- interstitial O at the coincidence interface of tetragonal MoSi2(110) with N-terminated TiN(111), one solute atom per 0.71 nm², matched at 4:9 surface cells, rotated by 0.1°, TiN strained by 0.9% and 0.6%: r2SCAN (remark: not checked against measurements; an idealized interface, with no sites tried inside the TiN; the fracture surfaces are metastable) E<sub>seg</sub>^FS, interstitial solute from bulk MoSi<sub>2</sub> to the TiN fracture surface (negative = bound) -1.89 eV
- interstitial H at the coincidence interface of tetragonal MoSi2(110) with Ti(0001), one solute atom per 0.71 nm², matched at 4:9 surface cells, rotated by 0.1°, Ti strained by 2.8% and 2.5%: r2SCAN (remark: not checked against measurements; an idealized interface, with no sites tried inside the Ti; the conductor would break within itself first) free-surface segregation energy from an interstitial site in bulk MoSi2 (negative if bound) (solute on the Ti fracture surface) -2.47 eV
- interstitial N at the MoSi<sub>2</sub>(110)/TaN(0001) coincidence interface (tetragonal MoSi<sub>2</sub>, Ta-terminated WC-type TaN), one solute atom per 0.71 nm², matched at 4:9 surface cells, rotated by 0.1°, TaN strained by 2.8% and 2.5%: r2SCAN (remark: not checked against measurements; an idealized interface, with no sites tried inside the TaN; the host has moments that may be an artifact; the conductor would break within itself first) E<sub>seg</sub>^FS, interstitial solute from bulk MoSi<sub>2</sub> to the TaN fracture surface (negative = bound) -6.24 eV
- B_i at the t-MoSi<sub>2</sub>(110)/3C-SiC(111) CSL interface (Si-terminated SiC), one solute atom per 0.71 nm², matched at 4:9 surface cells, rotated by 0.1°, SiC strained by -2% and -2.3%: r2SCAN (remark: not checked against measurements; an idealized interface, with no sites tried inside the SiC; a lower, rearranged form isn't counted; includes a transfer of charge that parted faces wouldn't have) E<sub>seg</sub>^FS, interstitial solute from bulk MoSi<sub>2</sub> to the SiC fracture surface (negative = bound) -3.17 eV